Computed values

[DFT (r2SCAN)] low-density amorphous InGaZnO4 (5.24 g/cm³), In atom (bonded to 5 O at 2.08 to 2.21 Å), no defects, quench #4 (remark: such values missed their lab check, which had only other elements; a learned potential made the glass): nuclear quadrupole interaction constant C_Q(¹¹⁵In) = 290 MHz, quadrupole asymmetry parameter η = 0.54